First-principles data

1. Au<sub>2</sub>Ba<sub>3</sub>Rh (Pnma): r²SCAN N(E<sub>F</sub>) with SOC 0.53 per eV per atom
2. LaZn2AlSi (Imm2): r²SCAN λ at the reflectance dip 560 nm, reflectance at the dip 52 %
3. Po<sub>3</sub>Rb<sub>3</sub>Si (C2/m): r2SCAN+rVV10 calculated E<sub>g</sub> 1.49 eV
4. F<sub>9</sub>Rb<sub>3</sub>VZn<sub>2</sub> (P-3m1): r2SCAN+U opposite-spin valence band edge below the VBM 3.75 eV, opposite-spin conduction band edge above the CBM 0.14 eV
5. P<sub>2</sub>YbZn<sub>2</sub> (P-3m1): r²SCAN Pugh ratio (K/G) 1.59, P-wave velocity V<sub>P</sub> 4.68 km/s, shear-wave speed c<sub>s</sub> 2.74 km/s, average sound speed v<sub>avg</sub> 3.03 km/s, Debye temperature θ<sub>D</sub> 342 K, theoretical minimum κ<sub>L</sub> 0.81 W/mK
6. Sc2O2S (Fddd): r²SCAN energy above the convex hull 79 meV/atom, cohesive energy E<sub>c</sub> 6.60 eV atom⁻¹, density 3.69 g/cm^3
7. Ca<sub>2</sub>Na<sub>3</sub>NpS<sub>6</sub> (C2/m): HSE calculated smallest direct band-gap energy E<sub>g</sub>,dir 1.99 eV
8. Au<sub>3</sub>BaBi (C2/m): r2SCAN+rVV10 reflectivity (450 nm) 48 %, reflectivity (550 nm) 52 %, reflectivity (633 nm) 57 %, reflectivity (650 nm) 58 %
9. Ba<sub>2</sub>CrO<sub>6</sub>Pd (P-3m1): r²SCAN m*<sub>DOS</sub> (electrons) 1.6 m₀, effective density of states in the conduction band at 300 K 5.3e+19 per cm³, energy difference from the first conduction band to the next with the same spin 1.28 eV, energy separation to the opposite-spin conduction band minimum 1.24 eV, hole effective mass m<sub>h</sub>* 5.5 m₀, valence-band density-of-states effective mass 7.4 m₀
10. N<sub>7</sub>Si<sub>4</sub>SrYb (P6<sub>3</sub>mc): r2SCAN shifted to the HSE06 gap n<sub>o</sub>(589 nm) 2.02, refractive index along the c axis at 589 nm 2.01
11. Ag<sub>2</sub>Ga<sub>3</sub>Mg<sub>2</sub> (C2/m): r²SCAN (remark: metallic, and in good metals electrons carry most of the heat) Pugh ratio (K/G) 3.50, P-wave velocity V<sub>P</sub> 4.00 km/s, shear-wave speed c<sub>s</sub> 1.82 km/s, average sound speed v<sub>avg</sub> 2.05 km/s, Debye temperature θ<sub>D</sub> 231 K, theoretical minimum κ<sub>L</sub> 0.61 W/mK
12. NiO<sub>2</sub>Se (C2): r2SCAN+U+rVV10 hole effective mass along the b axis 1.4 m₀, hole band mass in a direction inclined at 15° to [001] 5.1 m₀, hole effective mass at 15° from the a* axis 16 m₀
13. B<sub>2</sub>GaNb<sub>5</sub> (I4/mcm): r²SCAN mean Nb Bader volume 15.1 Å³, mean Ga Bader volume 18.0 Å³, mean B Bader volume 11.3 Å³
14. In<sub>4</sub>SSe<sub>3</sub> (Pmn2<sub>1</sub>): r2SCAN+rVV10 energy above the convex hull 149 meV/atom, cohesive energy E<sub>c</sub> 3.24 eV atom⁻¹, density 4.71 g/cm^3
15. MoO<sub>6</sub>TiV<sub>2</sub> (R3): HSE magnitude of the largest V magnetic moment within atomic spheres 2.02 μB, magnitude of the largest Mo magnetic moment within atomic spheres 1.55 μB
16. As<sub>4</sub>La<sub>5</sub>S (I4/mmm): r2SCAN+rVV10 bulk modulus 74 GPa
17. Cs3Ho2Br9 (R-3c): r2SCAN+rVV10 C<sub>11</sub> 31.7 GPa, C<sub>12</sub> 11.1 GPa, C<sub>13</sub> 8.5 GPa, C<sub>33</sub> 28.1 GPa, C<sub>44</sub> 5.5 GPa, C<sub>14</sub> 0.1 GPa
18. BaMg<sub>2</sub>Y (P4/mmm): r²SCAN λ at the reflectance dip 580 nm, reflectance at the dip 47 %
19. In<sub>5</sub>Zn (P-6m2): r²SCAN reflectivity (450 nm) 93 %, reflectivity (550 nm) 93 %, reflectivity (633 nm) 93 %, reflectivity (650 nm) 93 %
20. AlTaV<sub>2</sub> (P4/mmm): r²SCAN max. atomic-sphere spin moment m<sub>s</sub> 1.93 μB, stabilization energy of the best altermagnetic state over the best competing magnetic state -197 meV per magnetic atom
21. LiSrLa3FeO8 (Amm2): r2SCAN+U shifted to the HSE06 gap RI (long-wavelength limit) 2.14, electronic part of the relative permittivity (ε<sub>el</sub>) 4.57, index of refraction at 589 nm 2.21, long-wavelength Δn 0.053, birefringence value (Δn) at λ = 589 nm 0.075, constringence 19
22. AuBaNiSn<sub>2</sub> (P4/nmm): r²SCAN distance between the nearest nickel and tin atoms 2.58 Å, distance between the nearest gold and tin atoms 2.83 Å, distance between the nearest barium and tin atoms 3.52 Å
23. AcCrGeO<sub>6</sub> (P-31c): r2SCAN+U shifted to the HSE06 gap RI (long-wavelength limit) 2.23, electronic part of the relative permittivity (ε<sub>el</sub>) 4.97, index of refraction at 589 nm 2.43, long-wavelength Δn 0.022, birefringence value (Δn) at λ = 589 nm 0.041, optical absorption edge at 1 μm⁻¹ (direct transitions only) 2.43 eV
24. CaSi<sub>8</sub>Y<sub>3</sub> (P-4m2): r²SCAN absorption cross section per unit volume of a small sphere in water from 400 to 700 nm 17 μm²/μm³, absorption cross section per unit volume of a small sphere in water from 700 to 1350 nm 5.2 μm²/μm³
25. CdInS<sub>4</sub>Sn (Imma): HSE calculated E<sub>g</sub> 0.00 eV
26. Ba<sub>2</sub>CuHfSe<sub>5</sub> (Cmc2<sub>1</sub>): r2SCAN+rVV10 volume 27.0 Å^3/atom
27. Cu4AuGa (Pmmn): r²SCAN unscreened Drude plasma frequency ħω_p 7.58 eV, minimum principal-axis bare plasma energy ħω_p,min 7.32 eV, plasmonic quality factor −ε<sub>1</sub>/ε<sub>2</sub> at 633 nm 2.1, solar absorptivity of the opaque material 21 %, luminous transmittance of a 10 nm thick film 42 %, hyperbolic spectral bandwidth Δ(ħω) 0.00 eV
28. MgZr2Zn2 (P4/mbm): r²SCAN mean Mg Bader volume 8.2 Å³, mean Zr Bader volume 19.1 Å³, mean Zn Bader volume 24.8 Å³
29. GaMg<sub>5</sub>Y<sub>6</sub> (Cmmm): r²SCAN C<sub>11</sub> 97.6 GPa, C<sub>12</sub> 5.8 GPa, C<sub>13</sub> 39.8 GPa, C<sub>22</sub> 97.5 GPa, C<sub>23</sub> 37.9 GPa, C<sub>33</sub> 64.6 GPa
30. AuGa<sub>3</sub>La<sub>2</sub>Pd<sub>4</sub> (P-4m2): r²SCAN lanthanum electric field gradient (V<sub>zz</sub>) -3.74 ×10²¹ V/m², lanthanum electric field gradient (EFG) asymmetry parameter 0.48, absolute value of the nuclear quadrupole coupling constant of lanthanum 18.7 MHz, max. NQR freq. (La) 3.90 MHz
31. C<sub>28</sub>H<sub>36</sub>N<sub>2</sub> (P-1): r2SCAN+rVV10 mean C Bader volume 9.6 Å³, mean H Bader volume 6.9 Å³, mean N Bader volume 21.4 Å³
32. AsIrV<sub>6</sub> (Pm-3): r²SCAN unscreened Drude plasma frequency ħω_p 2.65 eV, lowest plasmon energy ħω_pl 22.21 eV, plasmonic quality factor −ε<sub>1</sub>/ε<sub>2</sub> at 633 nm 0.24, solar absorptivity of the opaque material 34 %, luminous transmittance of a 10 nm thick film 12 %, interband ε<sub>2</sub> averaged over 800–2500 nm 55